Simulation summary

When Fe$_2$Rh$_8$Zn$_2$Sn$_3$Pb (I4/mmm, no. 139) is calculated with MACE-MPA-0 (machine-learned potential), the shear modulus (Hill average) is 41.99 GPa, the Young's modulus (Hill average) is 116.3 GPa, the highest zone-centre vibration of the computed cell is 204.7 cm⁻¹, the energy of mixing from FeRh4ZnPb2 and FeRh4ZnSn2 in the P4/mmm structure is 4.822 meV/atom, the Poisson's ratio (Hill average) is 0.385 and the longitudinal speed of sound in a polycrystal is 4.546 km/s.

We ran HSE06 on Au$_5$Cu$_4$Ga$_2$ (C2/m, no. 12) (remark: doubtful: it includes the strain energy of another functional's geometry) and found that its formation energy is -0.11 eV/atom.

We ran vdW-DF2 on ordered In$_{0.5}$Ga$_{0.5}$Se (Pmm2, no. 25) and found that its formation energy is -0.53 eV/atom.

We ran SOGGA11 on Ga replacing Cd (site 1 of 2) in ordered Mg$_{0.25}$Cd$_{0.75}$Te (Pmm2, no. 25) (sublattice concentration 1/12) (remark: doubtful: the moment doesn't fit the electron count, so bands are partly filled on this k-mesh) and found that its net spin moment of the cell is 0.500 μB and its largest spin moment on one atom is 0.108 μB.

When neutral Fe on the Al site in FeAlO$_4$ (I4$_1$md, no. 109) (36-atom supercell) is calculated with r²SCANh (remark: not the ground state), the net spin moment of the cell is 19 μB and the largest spin moment on one atom is 2.487 μB.

We ran TM on Bi substituting for Sb (site 1 of 3) in SbTe (P-3m1) (1 in 24) and found that its computed gap between filled and empty levels is 0.000 eV.

We ran PBEsol on the (1 0 1) YHfNi surface (P4/nmm, no. 129) (14.6 Å slab) and found that its surface energy is 1.72 J/m2.

When P replacing S (site 3 of 3) in TiPtS$_3$Se (P3m1, no. 156) (sublattice concentration 1/12) is calculated with r²SCAN+D3(BJ)-ATM, the substitution energy is 2.10 eV.

When a neutral H interstitial in BaCu2GeS4 (P3121) (24-atom cell) is calculated with r2SCAN, the largest shift of a host atom is 1.012 Å.

We ran PBEsol+U on the (100) surface of Ba2CuGe2O7 (P-421m) (8.5 Å film) and found that its electron affinity is 2.94 eV.

When Sb replacing Po in PoO$_2$ (polonium(IV) oxide) (Fm$\bar{3}$m, no. 225) (sublattice concentration 1/16) is calculated with PBEsol+D3(BJ), the computed widest gap near the Fermi level is 0.684 eV and the computed gap between filled and empty levels is 0.181 eV.

When the (101) surface of scheelite-type LuVO4 (I41/a) (9.0 Å film) is calculated with PBEsol, the ionization potential is 6.24 eV.

We ran HSE06 on AlAsO4 (P21) and found that its computed widest gap near the Fermi level is 6.291 eV and its computed gap between filled and empty levels is 6.291 eV.

We ran LDA on the (0 0 1) SrPdSi surface (P2$_1$3, no. 198) (9.7 Å slab) (remark: doubtful: it includes the strain energy of another functional's geometry) and found that its surface energy is 1.26 J/m2.

When a neutral vacancy on the Pd sublattice (site 3 of 3) in Ca$_2$Pd$_3$AuSi$_4$ (P$\bar{4}$m2, no. 115) (40-atom supercell) is calculated with WC, the density of states within about 0.4 eV of the Fermi level is 0.470 states/eV per atom.

We ran PBEsol+D3(BJ) on the (010) surface of Bi3PS3 (P21/m) (10.2 Å film) and found that its electron affinity is 4.55 eV.